Calculated properties

PBE0-D3(BJ)/SMD//B3LYP-D4 with no outer waters predicts that the aqueous complexation reaction [Bi(H$_2$O)$_8$]³⁺ + H$_2$PO$_4$⁻ = [Bi(H$_2$PO$_4$)(H$_2$O)$_7$]²⁺ + H$_2$O (ligand, in any protonation state: phosphate) (remark: the same calculation in ωB97M-V/SMD missed its lab check; the method's mean absolute error on like measurements is 8.8 log units) has a base-10 logarithm of the binding constant K at 25 °C of 7.4.

PBE0-D3(BJ) gives the gas-phase reaction TaH4 → TaH3 + H a d(Ta-H) to the leaving ligand in the reactant of 1.760 Å, an overall Wiberg-Mayer bond order between the leaving ligand and the rest of the complex of 0.93, a relaxed force constant of the dissociating bond of 204 N/m, a q$_{Bader}$(LG), reactant (LG = leaving group) of -0.49 e and an electronic dissociation energy to frozen fragments of 318 kJ mol⁻¹.

transition-state theory on rev-vdW-DF2//r2SCAN+rVV10 gives the etch step (*Ge)(*GeH)2GeH + HCl(g) → (*Ge)(*GeH)2GeCl + H2(g) (HCl replacing H) on (110) surface of germanium with every outermost atom terminated by a single hydrogen atom (A$_{cell}$ = 1.36 nm²) (remark: r2SCAN+rVV10 missed its lab check on barriers) a common logarithm of the rate in s⁻¹ per empty site for crossing the barrier from the gas at 1 Torr and 25 °C of -13.9, a common logarithm of the rate in s⁻¹ per empty site for crossing the barrier from the gas at 1 Torr and 250 °C of -6.5, a common logarithm of the rate in s⁻¹ per empty site for crossing the barrier from the gas at 1 Torr and 600 °C of -2.4, a base-10 logarithm of the first-order rate constant in s⁻¹ for reaction of the adsorbed reactant at 25 °C of -7.4 and a base-10 logarithm of the first-order rate constant in s⁻¹ for reaction of the adsorbed reactant at 250 °C of 1.0.

HSE06 + one-dimensional multiphonon theory predicts that Ge on C's site next to a vacancy of C in C in Fd-3m (net spin 1 μB at charge +1 and 2 μB at charge 0) (remark: from an extrapolated curve; other routes probably dominate; such values missed their lab check badly, and real capture can be far faster) has a hole capture cross-section σ$_p$ at 300 K via direct multiphonon emission, defect charge q = 0 before capture of 4.3e-16 cm², a hole capture cross-section σ$_p$ at 150 K via direct multiphonon emission, defect charge q = 0 before capture of 6e-16 cm², a hole capture cross-section σ$_p$ at 450 K via direct multiphonon emission, defect charge q = 0 before capture of 3.8e-16 cm², a direct multiphonon rate coefficient for hole capture at T = 300 K into the defect with initial charge q = 0 of 6.5e-09 cm³/s and a thermal activation energy of σ$_p$ near 300 K, hole capture by the defect in charge state 0 of -0.01 eV.

r2SCAN meta-GGA gives P on Al's site in alpha-Al2O3 in R-3c (net spin 0 μB at charge 0 and 1 μB at charge -1) (remark: from an extrapolated curve; such barriers missed their lab check, and real ones can be far lower) a classical electron capture barrier at charge 0 from the configuration coordinate diagram of 0.17 eV and an activation barrier for capture of an electron at charge 0, Marcus model of 0.07 eV.

r2SCAN meta-GGA gives a Zr monovacancy adjacent to interstitial H in HZO in Pc (polar orthorhombic phase, Hf and Zr in alternate (001) planes, charge -1, C1 symmetry, local vibrational mode: the highest of 3, mainly a stretch of O-H) (remark: the neighbours' giving way would lower it by roughly 1%) a 1D anharmonic fundamental frequency along this mode of 3336 1/cm, an anharmonic first-overtone frequency of 6464 1/cm, an anharmonic fundamental frequency with H replaced by D of 2468 1/cm, an anharmonic isotopic frequency ratio ν_H/ν$_D$ of 1.352 and a relative frequency shift due to anharmonicity Δν$_{anh}$/ν$_{harm}$ of -5.5 %.

r2SCAN-D4//ωB97X-D3(BJ) gives the NH$_3$⁺ + TiF + 2e⁻ fragmentation channel of gas-phase TiF(NH$_3$) under electron impact (remark: not checked against measurements; a ground state's spin is unsure) a minimum energy thermochemically required for the reaction at 0 K of 10.94 eV.

rev-vdW-DF2 predicts that SiH$_3$CH$_3$(ads) → SiH$_2$CH$_3$(ads) + H(ads) on HfSi(210) (Si termination, b < c < a setting) has a d$_{TS}$(Si-H), breaking bond of 1.87 Å, a ν$_{imag}$ of the transition state (magnitude, slab frozen) of 358 1/cm, a net atomic Bader charges summed over the adsorbate in the transition state of -0.73 e and a zero-point energy contribution to the forward activation barrier of -0.07 eV.

transition-state theory on r2SCAN+rVV10 predicts that one HF molecule in hydrogenated amorphous silicon-carbon alloy (a-SiC:H) with 42 at.% H (model composition Si$_{40}$C$_{44}$H$_{60}$) (remark: not checked against measurements; the glass is a bond-switching model; uncertain by an order of magnitude or more; a real film may be far more permeable) has a common logarithm of the infinite-dilution permeability in mol m⁻¹ s⁻¹ Pa⁻¹ at T = 200 °C (median of 5 supercells) of -22.5 and a common logarithm of the infinite-dilution permeability in mol m⁻¹ s⁻¹ Pa⁻¹ at T = 400 °C (median of 5 supercells) of -20.2.

HISS predicts that a Co atom occupying a Si lattice site in zincblende SiGe (ordered compound, not a random alloy, M$_{tot}$(q = 0) = 1 μB, M$_{tot}$(q = -1) = 2 μB) (remark: may be a broken-symmetry spin state; this method missed its lab check) has a (0/1-) charge transition level above the VBM of 0.40 eV and a (0/1-) charge transition level below the CBM of 0.96 eV.

r2SCAN-D4//ωB97X-D3(BJ) predicts that the gas-phase dissociation Ir(Me-amd)(CO) → Ir(CO) + Me-amd (Me-amd: N,N'-dimethylacetamidinato) (remark: not checked against measurements) has a 0 K bond dissociation energy of 3.49 eV.

RPBE//r2SCAN+rVV10 gives the reaction BuCHCH2 → C6H11* + H* (by C-H scission, with the H going to the surface's N; BuCHCH2 = 1-hexene) on clean TiN(100) (in-plane cell area 1.16 nm²) (remark: r2SCAN+rVV10 missed its lab check on barriers; crowded by its periodic images) an activation barrier relative to the adsorbed state of 1.34 eV.

r2SCAN meta-GGA gives polar orthorhombic (Pca21) Hf0.5Zr0.5O2 with Si on 6.25% of the cation sites ((111) film at 0% biaxial strain, one quasi-random Hf15Zr15Si2O64 cell, uniform polarization reversal with the polar and spacer layers swapping roles) (remark: not checked against measurements; another path to the same state is lower) an activation barrier for ferroelectric switching of 29.6 meV per formula unit.

r2SCAN ΔSCF on r2SCAN+rVV10 geometries predicts that an F atom (in F5W; bonded to W, and to Si of the surface; one of 2 alike) of reacted WF6 (split into F5W (on Co and Si) and F (on Si)) on Si-terminated bare CoSi$_2$(111) surface (outermost trilayer Si-Co-Si) (surface coverage 0.91 nm⁻²) (remark: its lab check passed, but had no case like this; other products may be lower) has a F 1s binding energy (referenced to the Fermi level, calibrated to one measured line) of 685.43 eV.

GGA-PBEsol predicts that the Ag–vacancy pair moving on the Nb sublattice in niobium in Im$\bar{3}$m (path: the lowest for long-range travel) (remark: this method makes the host too soft in shear; a rival form or path lies close; this method missed its lab check) has an energy barrier to migration with the cell volume changed hydrostatically by -1.5% of 0.681 eV, an energy barrier to migration with the cell volume changed hydrostatically by +1.5% of 0.647 eV, a migration energy at -2% biaxial strain in the (110) plane for the most favorable orientation of 0.568 eV, a migration energy at +2% biaxial strain in the (110) plane for the most favorable orientation of 0.605 eV, an E$_m$ under [100] uniaxial stress at -1% strain (most favourable orientation) of 0.668 eV and an E$_m$ under [100] uniaxial stress at +1% strain (most favourable orientation) of 0.671 eV.

r2SCAN with half a core hole predicts that an O atom (neighbours Ga at 1.82 Å (which has 4 O), Zn at 2.02 Å (5 O), In at 2.10 Å (6 O)) in amorphous InGaZnO4 (defect-free, quenched sample 5, 1 eV broadening, energy scale calibrated to ZnO's measured peak) (remark: such values missed their lab check; a learned potential made the glass) has an oxygen K-edge photoabsorption onset (defined by σ reaching 0.25 Mb) of 531.77 eV, an O K-edge absorption centroid position in the 528–548 eV window of 538.82 eV, an O K-edge NEXAFS peak position (1st of 3) of 534.6 eV, an O K-edge XAS peak position (peak 2 of 3) of 539.0 eV and an energy of the 3rd of 3 peaks in the O K-edge XAS spectrum of 542.7 eV.

rev-vdW-DF2 predicts that CH2CHC adsorbed on Si-terminated ZrSi2(021) (axes c < a < b) has a Bader charge on the adsorbate (net) of -1.82 e, a ΔΦ (after minus before adsorption) at one adsorbate per 0.92 nm² of -0.38 eV and an upper end of the adsorbate's harmonic vibrational spectrum of 3004 1/cm.

transition-state theory on optB88-vdW//r2SCAN+rVV10 gives the reaction O-H* + Al(iBu)3 → O-Al(iBu)2* + isobutane (Al(iBu)3 = triisobutylaluminium) on amorphous SiO$_2$ with 4.1 OH per 100 Å² of surface (cell footprint 1.45 nm², gas pressure set to 10 Pa) (remark: r2SCAN+rVV10 missed its lab check on sticking probabilities; one patch of a glass that a learned potential made; the reference surface relaxed to a lower form; the slab has a lower form) a decadic logarithm of the reverse reaction rate constant, k in s⁻¹, at 250 °C of -5.7 and a base-10 logarithm of the reactive sticking coefficient, 250 °C of 0.0.

transition-state theory on PBE0-D3(BJ) predicts that the gas-phase reaction Si(nPr)Cl3 + NH3 → SiCl3(NH2) + C3H8 (remark: not checked against measurements; the barrier from the reactants' complex may be much higher) has a log10 of the reaction frequency per molecule (s⁻¹) in 100 Pa of co-reactant at 200 °C of -19.3, a log10 of the reaction frequency per molecule (s⁻¹) in 100 Pa of co-reactant at 300 °C of -15.5 and a log10 of the reaction frequency per molecule (s⁻¹) in 100 Pa of co-reactant at 400 °C of -12.8.

r2SCAN-D4//ωB97X-D3(BJ) predicts that gaseous Ir(acac)(cod) (name: (acetylacetonato)(1,5-cyclooctadiene)iridium) (remark: not checked against measurements) has a vertical IP of 6.78 eV, an adiabatic ionisation potential (AIP) of 6.69 eV, an electron affinity (adiabatic) of 0.42 eV and an anion vertical electron detachment energy (VEDE) of 0.53 eV.

RPBE//rev-vdW-DF2 gives CH$_3$CH$_2$CH$_2$C adsorbed on the (010) surface of NiSi with mixed Ni/Si termination (lattice parameters b < a < c) (remark: the same calculation in rev-vdW-DF2 missed its lab check) a formation energy (reference species: CH$_4$(g), H$_2$(g)) of 3.71 eV.

HSE06 hybrid DFT gives a Si atom (bonded to 4 O at 1.57 to 1.74 Å; 2.2 Å from the defect's centre; 1.6 Å into the amorphous SiO2 from the interface) at an O vacancy (charge +2; 3.1 Å into the amorphous SiO2 from the interface) in a stack of amorphous HfO$_2$ film on amorphous SiO$_2$ (remark: one small model of the interface; includes a wider rearrangement of the stack) a ground-state intrinsic atomic orbital (IAO) charge on the silicon atom of 1.79 e.

CCSD(T)//ωB97X-D3(BJ) gives the electron-induced loss of a singly charged chlorine cation from gas-phase TaF$_4$Cl leaving neutral TaF$_4$ and 2 free electrons (remark: not checked against measurements) a minimum energy thermochemically required for the reaction at 0 K of 17.15 eV.

TASK gives interstitial H near the interface of pseudomorphic Al0.25Ga0.75N on GaN(0001) (2.7 Å into the GaN from interface 1, the Ga face, (0001), of GaN against Al0.25Ga0.75N, bonded to 1 N at charge +1, bonded to 3 Ga at charge -1) (remark: one site in one model; one charge is only metastable; its depth differs with its charge; the same calculation in HSE06 missed its lab check) a thermodynamic charge-state transition energy (+1/0) from the valence band top of GaN of 3.41 eV.